ordered Ti0.5Hf0.5Ir (P4/mmm), in the ScHfIr2 lattice by PBEsol+DMFT => maximum dynamically screened moment of a d shell in the paramagnetic state 0.134 μ_B, largest instantaneous d-electron local moment 1.550 μ_B, mass enhancement m*/m 1.063
Al6CuTi (P4/mmm) by PBEsol+DMFT => maximum dynamically screened moment of a d shell in the paramagnetic state 0.163 μ_B, largest instantaneous d-electron local moment 1.672 μ_B, mass enhancement m*/m 1.066
CoMn (Cmmm) by PBEsol+DMFT (remark: not the ground state) => maximum dynamically screened moment of a d shell in the paramagnetic state 1.398 μ_B, largest instantaneous d-electron local moment 2.440 μ_B, mass enhancement m*/m 2.349
MoNbZr2N4 (Pmm2) by PBEsol+DMFT => maximum dynamically screened moment of a d shell in the paramagnetic state 0.162 μ_B, largest instantaneous d-electron local moment 1.646 μ_B, mass enhancement m*/m 1.100
Rh5Zn (P4/mmm) by PBEsol+DMFT => maximum dynamically screened moment of a d shell in the paramagnetic state 0.152 μ_B, largest instantaneous d-electron local moment 1.325 μ_B, mass enhancement m*/m 1.240
MnNb2 (I4/mcm) by PBEsol+DMFT => maximum dynamically screened moment of a d shell in the paramagnetic state 0.791 μ_B, largest instantaneous d-electron local moment 2.179 μ_B, mass enhancement m*/m 1.508
Mn3Si (Pm-3n) by PBEsol+DMFT => maximum dynamically screened moment of a d shell in the paramagnetic state 0.756 μ_B, largest instantaneous d-electron local moment 2.079 μ_B, mass enhancement m*/m 1.862
Mo4C3 (I4/mmm) by PBEsol+DMFT => maximum dynamically screened moment of a d shell in the paramagnetic state 0.072 μ_B, largest instantaneous d-electron local moment 1.743 μ_B, mass enhancement m*/m 1.099
In2TaTi (P4/mmm) by PBEsol+DMFT => maximum dynamically screened moment of a d shell in the paramagnetic state 0.409 μ_B, largest instantaneous d-electron local moment 1.685 μ_B, mass enhancement m*/m 1.302
TiHf2SiC4 (P3m1) by PBEsol+DMFT => maximum dynamically screened moment of a d shell in the paramagnetic state 0.000 μ_B, largest instantaneous d-electron local moment 1.460 μ_B
Mn6N (P-31m) by PBEsol+DMFT => maximum dynamically screened moment of a d shell in the paramagnetic state 0.568 μ_B, largest instantaneous d-electron local moment 2.150 μ_B, mass enhancement m*/m 1.750
Ga2Rh3Fe (P4/mmm) by PBEsol+DMFT => maximum dynamically screened moment of a d shell in the paramagnetic state 2.971 μ_B, largest instantaneous d-electron local moment 3.097 μ_B
Al2Co7 (P-3m1) by PBEsol+DMFT => maximum dynamically screened moment of a d shell in the paramagnetic state 1.473 μ_B, largest instantaneous d-electron local moment 1.810 μ_B, mass enhancement m*/m 3.304
LaTiRh2Zn (I-4m2) by PBEsol+DMFT => maximum dynamically screened moment of a d shell in the paramagnetic state 0.162 μ_B, largest instantaneous d-electron local moment 1.606 μ_B, mass enhancement m*/m 1.115
Ag5Co (Cmmm), in the PtAg5 lattice by PBEsol+DMFT => maximum dynamically screened moment of a d shell in the paramagnetic state 1.885 μ_B, largest instantaneous d-electron local moment 1.959 μ_B
ordered CuBr1.5Cl0.5 (Pm) by PBEsol+DMFT (remark: doubtful: the run may have ended in a false, metastable or unconverged electronic or spin state) => maximum dynamically screened moment of a d shell in the paramagnetic state 0.032 μ_B, largest instantaneous d-electron local moment 0.368 μ_B, mass enhancement m*/m 1.005
ordered Na0.5Li0.5NbO2 (P-3m1), (1+1) SL by PBEsol+DMFT => maximum dynamically screened moment of a d shell in the paramagnetic state 0.000 μ_B, largest instantaneous d-electron local moment 1.510 μ_B
ZnCu2Ti3 (P4/mmm) by PBEsol+DMFT => maximum dynamically screened moment of a d shell in the paramagnetic state 0.636 μ_B, largest instantaneous d-electron local moment 1.754 μ_B, mass enhancement m*/m 1.516
Zn2Fe2OSe3 (C222) by PBEsol+DMFT => maximum dynamically screened moment of a d shell in the paramagnetic state 2.720 μ_B, largest instantaneous d-electron local moment 2.898 μ_B
Zn2MnBa2As2O2 (I4/mmm), (001)-plane biaxial strain: -0.5% by PBEsol+DMFT => maximum dynamically screened moment of a d shell in the paramagnetic state 4.691 μ_B, largest instantaneous d-electron local moment 4.721 μ_B
Cu4CdSrO6 (Pmm2), (001)-plane biaxial strain: +3.6% by PBEsol+DMFT => maximum dynamically screened moment of a d shell in the paramagnetic state 0.831 μ_B, largest instantaneous d-electron local moment 0.936 μ_B
RuPtO4 (Cmmm), +2.4% biaxial strain in the (001) plane by PBEsol+DMFT => maximum dynamically screened moment of a d shell in the paramagnetic state 1.405 μ_B, largest instantaneous d-electron local moment 1.925 μ_B
CoZr2Ge (P21/m) by PBEsol+DMFT => maximum dynamically screened moment of a d shell in the paramagnetic state 0.175 μ_B, largest instantaneous d-electron local moment 1.467 μ_B, mass enhancement m*/m 1.121
RuSi4P4 (P1) by PBEsol+DMFT => maximum dynamically screened moment of a d shell in the paramagnetic state 0.000 μ_B, largest instantaneous d-electron local moment 1.350 μ_B
full-Heusler AlCo2Cr by PBEsol+DMFT => maximum dynamically screened moment of a d shell in the paramagnetic state 2.286 μ_B, largest instantaneous d-electron local moment 2.868 μ_B
ordered Zr0.5Ti0.5NiGe2 (P4mm), at p = 10 GPa by PBEsol+DMFT => maximum dynamically screened moment of a d shell in the paramagnetic state 0.151 μ_B, largest instantaneous d-electron local moment 1.625 μ_B, mass enhancement m*/m 1.220
Pt3Ni2Ag (P4/mmm) by PBEsol+DMFT => maximum dynamically screened moment of a d shell in the paramagnetic state 0.355 μ_B, largest instantaneous d-electron local moment 1.066 μ_B, mass enhancement m*/m 1.547
Ga2Ti6C (Fm-3m) by PBEsol+DMFT => maximum dynamically screened moment of a d shell in the paramagnetic state 0.283 μ_B, largest instantaneous d-electron local moment 1.640 μ_B, mass enhancement m*/m 1.284
Al3Ni2Ti (P4/mmm) by PBEsol+DMFT => maximum dynamically screened moment of a d shell in the paramagnetic state 0.292 μ_B, largest instantaneous d-electron local moment 1.660 μ_B, mass enhancement m*/m 1.238
RuTaAs (F-43m), (111)-plane biaxial strain: -1.5% by PBEsol+DMFT => maximum dynamically screened moment of a d shell in the paramagnetic state 0.062 μ_B, largest instantaneous d-electron local moment 1.449 μ_B
AgNi4Sb (C2/m) by PBEsol+DMFT => maximum dynamically screened moment of a d shell in the paramagnetic state 0.186 μ_B, largest instantaneous d-electron local moment 0.982 μ_B, mass enhancement m*/m 1.717
IrRuTiMg (F-43m) by PBEsol+DMFT => maximum dynamically screened moment of a d shell in the paramagnetic state 0.065 μ_B, largest instantaneous d-electron local moment 1.545 μ_B, mass enhancement m*/m 1.097